With HSE06+D3(BJ), we obtain for a two-dimensional structure of Ni1 S1 Te1 (P3m1, No. 156) (1-layer slab) a DOS near EF (about ±0.2 eV) of 0.321 states/eV per atom.

With r²SCAN, we obtain for a (001)-oriented surface of AgCu₃ intermetallic (Imma, No. 74) (14.8 Å thick) (remark: doubtful) a DOS near EF (about ±0.2 eV) of 0.286 states/eV per atom.

Calculations on a (110)-oriented surface of CoSn₄ intermetallic (I4₁/acd, No. 142) (4.3 Å thick) with HSE12 yield a DOS near EF (about ±0.2 eV) of 0.281 states/eV per atom.

With WC, we obtain for a (001)-oriented surface of LaAgCu intermetallic (C2/m, No. 12) (11.5 Å thick) a DOS near EF (about ±0.2 eV) of 0.708 states/eV per atom.

With GGA-PBEsol, we obtain for a (112̄0)-oriented surface of tantalum niobium tungsten carbide (TaNb₂WC₄) (R3m, No. 160) (6.3 Å thick) a DOS near EF (about ±0.2 eV) of 0.544 states/eV per atom.

Calculations on a (001)-oriented surface of In1 S1 Te1 (Cmcm, No. 63) (14.2 Å thick) with GGA-PBEsol yield a DOS near EF (about ±0.2 eV) of 0.281 states/eV per atom.

With HISS+SOC, we obtain for LaAgPb (P63mc) a DOS near EF (about ±0.2 eV) of 0.120 states/eV per atom.

With HSE03, we obtain for a (010)-oriented surface of Ba₂AuCu intermetallic (Amm2, No. 38) (9.1 Å thick) (remark: doubtful) a DOS near EF (about ±0.2 eV) of 0.785 states/eV per atom.

Calculations on zirconium zinc nitride (Zr₃ZnN) (Cmcm, No. 63) with HSE yield a DOS near EF (about ±0.2 eV) of 0.529 states/eV per atom.

Calculations on TaNbW₄ intermetallic (P3̄m1, No. 164) with HSE yield a DOS near EF (about ±0.2 eV) of 0.392 states/eV per atom.

Calculations on a (100)-oriented surface of Nb₂W₂Mo₃ intermetallic (C2/m, No. 12) (14.9 Å thick) with DFT-LDA yield a DOS near EF (about ±0.2 eV) of 0.728 states/eV per atom.

With DFT-LDA, we obtain for a (010) slab of YPt₂In intermetallic (~9 Å thick, indexed on the ordered crystal's axes, outermost In replaced by Cd) a DOS near EF (about ±0.2 eV) of 0.534 states/eV per atom.